## Hf₀.₅Zr₀.₅O₂ (polar orthorhombic Pca2₁) doped with Mg on 6.25% of the cation sublattice and charge-balanced by vacancies on 3.12% of O sites, uniform switching with polar-spacer interchange, (111) film, ε_biax = 0%, one quasirandom Hf₁₅Zr₁₅Mg₂O₆₂ cell
r²SCAN+rVV10 results
transition-state volume per cation: 33.44 Å^3
computed electronic band gap (at the transition state): 4.31 eV

## (CH₃)₂NNH₂* on PhEt-covered Mo(110) (1.7 PhEt nm⁻²), 1.75 nm² cell, PhEt: ethylbenzene
r²SCAN+rVV10//rev-vdW-DF2 results
remark: the same calculation in rev-vdW-DF2 missed its lab check on clean surfaces; the search may have missed a lower arrangement of the layer
E_ads (negative if bound): -1.43 eV

## fluorinated bixbyite In2O3(111), with 10.1 F per nm², recoil ejection of F from the surface, F knocked outward at 0° to the surface normal, no atom higher, 1 F-In bond to the substrate, 1.78 nm² supercell at 0 K
r²SCAN+rVV10 on r²SCAN geometries results
remark: not checked against measurements
unrelaxed removal energy of neutral F (all atoms fixed): 4.35 eV

## amorphous ternary oxide containing gallium and zinc in a mole ratio of 1 to 5, O atom (bonded to 1 Ga and 3 Zn; 3.29 Å from the defect) at an O vacancy (charge +2; the missing O was bonded to 1 Ga and 2 Zn; nearest metals Zn at 2.0 Å, Zn at 2.7 Å, Ga at 2.7 Å, Zn at 2.8 Å and Zn at 3.0 Å)
LAK on r²SCAN geometries results
remark: such values missed their lab check; a learned potential made the glass; includes a lasting rearrangement of the glass; the sign means little, as η is near 1
¹⁷O NMR quadrupolar coupling parameter C_Q: -2.10 MHz

## Al1 N2 Ti1 [I4₁/amd], Ar interstitial, kick-out configuration with Ar on the N site, P_Ar = 1 bar, in the absence of compound formation
r²SCAN+rVV10 on rescaled r²SCAN geometries results
remark: not checked against measurements; the small cell strains the interstitial, raising its energy
log₁₀ solubility of Ar (Ar/host atomic ratio) at 100 °C: -198.6
log₁₀ solubility of Ar (Ar/host atomic ratio) at 400 °C: -113.3
log₁₀ solubility of Ar (Ar/host atomic ratio) at 800 °C: -73.7

## (101) surface of α-cristobalite SiO₂ with 4.9 F/nm², ligand transfer F* + CF3COOH → CF3COO* + HF, which hands CF3COO to a top Si atom (originally bonded to 3 O and 1 F), surface area of 1.63 nm² per cell
ωB97M-V//r²SCAN+rVV10 results
remark: r2SCAN+rVV10 missed its lab check on barriers
Ea from the adsorbed state: 1.28 eV
energy of the TS referenced to the separated reactants: 0.77 eV
reverse barrier from the adsorbed products: 0.12 eV
overall energy barrier, desorption included (largest energy rise from any state to any later state): 1.28 eV

## zinc-blende SiGe [F-43m], Ta on Si's site, an ordered alloy, charge 0, spin 1/2, about D2d symmetry, nucleus: Si with 4 Ge at 2.39 to 2.41 Å, 3.97 Å from the atom with the most spin, mean of 8 alike
HSE06 hybrid DFT results
remark: the isotropic part lacks core polarization
smallest-magnitude principal value of the ²⁹Si hyperfine tensor: -30.6 MHz
middle principal silicon-29 HFC value by magnitude: -30.7 MHz
silicon-29 hyperfine interaction along the principal axis of strongest coupling: -34.4 MHz

## amorphous ternary oxide containing indium and zinc in a mole ratio of 1 to 2, In atom (with a share of the trapped electrons; neighbours O at 2.10, 2.14 and 2.15 Å; nearest metal Zn at 2.64 Å; 2.72 Å from the defect) at interstitial H (charge -1; as a hydroxyl; nearest metals Zn at 2.2 Å, Zn at 2.4 Å, Zn at 2.5 Å, In at 2.7 Å and In at 2.7 Å)
r²SCAN ΔSCF results
remark: not checked against measurements; a learned potential made the glass; metals trap two of the electrons, and in HSE06 such forms are almost never as stable as charge +1; includes a lasting rearrangement of the glass; without the cell's charged background, about 0.2 eV higher per unit of positive charge
In 3d XPS binding energy shift vs. the mean over In atoms in the defect-free film: 0.05 eV

## Ga₂O₃ (amorphous), H atom (of a hydroxyl; nearest O at 0.987 and 1.69 Å; its O has Ga at 1.89 Å (which has 5 O), Ga at 1.99 Å (4 O)) at interstitial H (charge -1; as a hydroxyl; nearest metals Ga at 2.4 Å, Ga at 2.5 Å, Ga at 2.7 Å, Ga at 2.7 Å and Ga at 2.8 Å)
LAK on r²SCAN geometries results
remark: such values missed their lab check, which had only other elements; a learned potential made the glass; metals trap two of the electrons
electric quadrupole coupling constant C_Q of the ²H nucleus: 0.220 MHz
asymmetry parameter η of the electric field gradient tensor: 0.09

## wurtzite aluminium nitride, Zn-for-Al substitution adjacent to a Zr-for-Al substitution, charge +1, spin 1/2, about Cs symmetry, nucleus: N with 4 Al at 1.89 Å, 2.92 Å from the atom with the most spin, mean of 2 alike
DD-PBE0 on HSE06 geometries results
¹⁴N Fermi contact hyperfine constant: 2.56 MHz
axial part b of the ¹⁴N hyperfine interaction (A∥ = a_iso + 2b): 2.60 MHz
quadrupolar coupling constant CQ for nitrogen-14: 0.29 MHz
Voronoi atomic spin population ρ: 0.046 electrons

## MFM capacitor at V = 0 (film: Pca21 HfO₂ (111), both electrodes: Ru (0001)), single-domain film of 8 cation planes, atomically sharp contacts to hcp ruthenium strained to match it, polarization with respect to the cubic fluorite phase
r²SCAN+rVV10 results
remark: not checked against measurements
zero-field out-of-plane polarisation of the structure at the film centre, referenced to the cubic fluorite phase: 33.9 μC/cm2
electric displacement field at the center of the film: 34.4 μC/cm2
out-of-plane strain εzz in the middle of the film (vs. bulk at the same in-plane lattice constants): 0.0 %
average out-of-plane polar cation–anion displacement in the bulk: 0.17 angstrom

## dissociation of Al(acac)(CH₃)₂* into Al(CH₃)₂* and acac* (acac = acetylacetonate) at Ru(101̄1), acac: acetylacetonate
harmonic transition-state theory on RPBE//rev-vdW-DF2 results
remark: the path may rise further; only an estimate, as no saddle converged
log10 of the forward rate constant in s⁻¹ at 200 °C: -1.3
log10 of the forward rate constant in s⁻¹ at 300 °C: 1.5
log10 of the forward rate constant in s⁻¹ at 400 °C: 3.4
log10 kb (s⁻¹ per site, unit coverages) at 300 °C: 4.0
log10 of the reaction probability per gas-surface collision at 300 °C: -15.9

## adsorbate-free TiN(100), ordered monolayer of the amine C10H6F17N (R-NH2 → RNH2*, R = 1H,1H,2H,2H-perfluorodecyl), grafting density 3.2 molecules/nm², 2 per simulation cell
optB88-vdW on rev-vdW-DF2 geometries results
remark: not checked against measurements
average reaction energy per adsorbate (uncoated surface and gas as reference, negative = favourable): -2.09 eV

## baddeleyite (zirconium oxide), C-for-O substitution adjacent to a Ti-for-Zr substitution, most stable configuration of each charge state
HSE06 hybrid DFT results
remark: not checked against measurements
hydrostatic strain-induced shift in formation energy for charge state q = -2 at ΔV/V = -1.5%, with EF at the valence band maximum: 64 meV
hydrostatic strain-induced shift in formation energy for charge state q = -2 at ΔV/V = +1.5%, with EF at the valence band maximum: -32 meV
change in defect formation energy at -2% biaxial strain in the (001) plane for charge state -2, with the Fermi level at the VBM: 218 meV
change in defect formation energy at +2% biaxial strain in the (001) plane for charge state -2, with the Fermi level at the VBM: -135 meV
formation energy change ΔE_form at the VBM for defect charge -2 (uniaxial stress ∥ [100], -1% strain): 90 meV
formation energy change ΔE_form at the VBM for defect charge -2 (uniaxial stress ∥ [100], +1% strain): -82 meV

## amorphous InGaZnO_x (In/Ga/Zn molar ratio 10/1/1), O atom (bonded to 3 In and 1 Ga at 2.01 to 2.38 Å), pristine structure from quench run 7
r²SCAN with semicore states results
remark: such values missed their lab check; a learned potential made the glass
¹⁷O NMR quadrupolar coupling parameter C_Q: -2.70 MHz

## reaction Al(EtCp)I2* → AlI2* + (EtCp)* on Al/Ir-terminated IrAl(110)
r²SCAN+rVV10//rev-vdW-DF2 results
remark: the same calculation in rev-vdW-DF2 missed its lab check; an adsorbate's ring lies on the surface, and has nearly left its metal; further bonds break past the saddle
activation energy from the adsorbed reactant: 0.85 eV